Calculated properties

At the r²SCAN+rVV10 level, a free-standing (010) film of 2 cation layers cut from polar orthorhombic (Pca21) HfO2 (polar axis c, with 2 × (O replaced by 2 F) on each face per 26 Å² cell) (remark: not checked against measurements) shows an energy of the parent bulk crystal relative to the bulk monoclinic (P21/c) phase of 44.8 meV per cation.
According to LDA on r²SCAN+rVV10 geometries, a freestanding ZrO2 membrane with (101) faces and 8 cation layers, derived from the polar oIII polymorph (Pca2_1) (polar axis c, with 2 H2O taken up on each face per 37 Å² cell) (remark: not checked against measurements) has an energy of the parent bulk crystal relative to the bulk monoclinic (P21/c) phase of 40.1 meV per cation.
According to HSE06 on r²SCAN+rVV10 geometries, a freestanding Hf0.5Zr0.5O2 membrane with (001) faces and 6 cation layers, derived from the polar oIII polymorph (Pca2_1) (polar axis c, Hf and Zr in alternate planes, with 2 × (O replaced by NH) on each face per 26 Å² cell, faces named by its polarization as cut) (remark: not checked against measurements) has an energy of the parent bulk crystal relative to the bulk monoclinic (P21/c) phase of 67.1 meV per cation.